- Sr8N4O in F-43m: PBEsol E_form -0.91 eV per atom
- MnPdNiGa in I-4m2, (100) surface, 9.5 Å slab: PBEsol surface formation energy 1.89 J m⁻²
- Ag2GeS3 in Cc: r2SCAN closest atom–atom distance 2.174 Å
- Hf6VSb2 in P31m, neutral antimony monovacancy, supercell size: 27 atoms: HISS mean density of states in a window of roughly ±0.4 eV centred on EF 0.577 states/eV per atom
- Ag2Cu3 in P42/m, Fe substituting for Cu (next to 6 Ag and 6 Cu), 1 in 18: LDA mean density of states in a window of roughly ±0.4 eV centred on EF 0.367 states/eV per atom, spin polarization P close to the Fermi level -25.22 %, total spin magnetic moment of the cell 2.814 μB, max. atomic spin moment ms 2.861 μB
- TiVSn in I4/mmm, (001) surface, 21.4 Å slab: HSE06 E_vac − EF 4.20 eV
- MgTi5Ni6 in C2/m, substitutional scandium on the titanium site (site 2 of 3), substitution level 1/10: HSE06 mean density of states in a window of roughly ±0.4 eV centred on EF 0.544 states/eV per atom
- ScGaMgO4 in R3m, substitutional lithium on the magnesium site, substitution level 1/4: BLYP total spin magnetic moment of the cell 0.974 μB, max. atomic spin moment ms 0.217 μB
- Ca4PtBiO in I4mm, substitutional nitrogen on the oxygen site, substitution level 1/5: HSE03 mean density of states in a window of roughly ±0.4 eV centred on EF 0.281 states/eV per atom
- Co3Si in Cmcm, (010) surface, 3.7 Å slab: r2SCAN (remark: doubtful: it includes the strain energy of another functional's geometry) surface formation energy 2.22 J m⁻²
- TiNi8 in I4/mmm, (100) surface, 11.1 Å slab: r2SCAN magnetic moment per atom 0.45 μB/atom
- Hf3Ge2 in P4/mbm, substitutional titanium on the germanium site, substitution level 1/12: HSE06 mean density of states in a window of roughly ±0.4 eV centred on EF 0.475 states/eV per atom
- Fe3As in Pm-3n, substitutional aluminum on the arsenic site, substitution level 1/8: SCAN+rVV10 mean density of states in a window of roughly ±0.4 eV centred on EF 0.479 states/eV per atom, spin polarization P close to the Fermi level -49.48 %, max. atomic spin moment ms 2.596 μB
- zinc-blende MgSe in F-43m, S substituting for Se, 1 in 27: PBEsol calculated widest band gap in the vicinity of the Fermi level 2.529 eV, calculated HOMO-LUMO energy gap ΔEHL 2.529 eV [measured: undoped MgSe (zinc blende, F-43m): band gap 4.05 eV (300 K)]
- Cd5ZnS6 in R3, neutral sulfur monovacancy (site 1 of 4), 24-atom cell, chemical potentials of the pure elements: r2SCAN defect formation enthalpy ΔHf 2.79 eV
- Pt3NiO8, neutral platinum monovacancy in a sheet, supercell size: 36 atoms: AM05 CBM depth below vacuum 7.18 eV
- Ba2SrIn2As4 in P-1, neutral strontium monovacancy, supercell size: 36 atoms: HSE06 calculated widest band gap in the vicinity of the Fermi level 0.686 eV, calculated HOMO-LUMO energy gap ΔEHL 0.000 eV
- Nb2C in P-3m1, Bi substituting for Nb, 1 in 18: r2SCAN+rVV10 ΔE_sub 4.14 eV
- Cs2TiF4Cl2 in C2/m: PBEsol minimum optical phonon frequency ω_min at the Γ point (imaginary modes negative) 44.76 cm^-1
- V2MnMo in P4/mmm: PBEsol mean density of states in a window of roughly ±0.4 eV centred on EF 0.625 states/eV per atom, VMo–VMn mixing energy (Pm-3m endmembers as reference) 54.68 meV per atom
- ordered GaP0.875As0.125 in Fmm2, neutral phosphorus monovacancy (site 2 of 3), 32-atom cell, chemical potentials of the pure elements: HSE06 (remark: doubtful: it includes the strain energy of another functional's geometry) defect formation enthalpy ΔHf 3.99 eV
- Mg2InBi in Pmmn: PBEsol mean atomic volume 24.7 Å^3/atom
- K2AgAuTe2 in P-6m2, (11-20) surface, 9.4 Å slab: PBEsol CBM depth below vacuum 2.85 eV
- YFe2BSi in I4mm, (100) surface, 5.6 Å slab: r2SCAN mean density of states in a window of roughly ±0.2 eV centred on EF 0.387 states/eV per atom, max. atomic spin moment ms 2.616 μB
- Ba3Ta2TiO9 in P-3m1, neutral tantalum monovacancy, 45-atom cell, chemical potentials of the pure elements: HSE06 (remark: doubtful: it includes the strain energy of another functional's geometry) defect formation enthalpy ΔHf -0.06 eV
- TiCoNiZn in I-4m2, (100) surface, 5.8 Å slab: PBEsol mean density of states in a window of roughly ±0.2 eV centred on EF 1.033 states/eV per atom
- Nb2TiMoC4 in I-4m2, (100) surface, 11.0 Å film: PBEsol surface formation energy 1.61 J m⁻²
- MnFe2Pt2Ni5 in P4mm, Ga substituting for Ni (site 5 of 5), 10% Ga: r2SCAN mean density of states in a window of roughly ±0.4 eV centred on EF 0.784 states/eV per atom, spin polarization P close to the Fermi level -53.87 %, total spin magnetic moment of the cell 26.16 μB, max. atomic spin moment ms 3.573 μB
- MgHf2C in R-3m, (11-20) surface, 6.5 Å slab: TM E_vac − EF 3.36 eV
- InCl3, Ti substituting for In in a sheet, 1 in 8: HSE03 (remark: doubtful) calculated widest band gap in the vicinity of the Fermi level 2.475 eV
- AlB2-type ScZn2, (11-20) surface, 6.4 Å slab: LDA E_vac − EF 4.32 eV
- silver(I) permanganate in P2_1/c, (010) surface, 8.3 Å slab: PBEsol calculated direct band gap 0.872 eV